Computed values

amorphous InGaZnO₄ generated with a cooling rate of 270 K/ps, hydroxyl's H at interstitial H (charge +1)
functional: LAK on r2SCAN geometries
remark: such values missed their lab check, which had only other elements; a learned potential made the glass; some sites include a lasting rearrangement of the glass
size of the quadrupole coupling C_Q of ²H (mean over the 6 sites where its O is bonded to 1 In, 1 Ga and 1 Zn): 0.234 MHz
size of the quadrupole coupling C_Q of ²H (mean over the 5 sites where its O is bonded to 1 In and 2 Zn): 0.243 MHz